Simulation summary

| Compound | Case | Functional | Remark | log10(k1/s⁻¹), forward step, T = 200 °C | log10(k1/s⁻¹), forward step, T = 300 °C | log10(k1/s⁻¹), forward step, T = 400 °C |
|---|---|---|---|---|---|---|
| the reaction Ru(EtCp)(dmpd)* → Ru(EtCp)* + dmpd* on Ru(10-15) precovered with 11.8 H per nm² | 1.69 nm² cell, dmpd: 2,4-dimethylpentadienyl | harmonic transition-state theory on RPBE//rev-vdW-DF2 | may be too fast, as any rise to the separated fragments isn't counted; the reactant is unbound in this method, so this means little | 8.7 | 9.5 | 10.0 |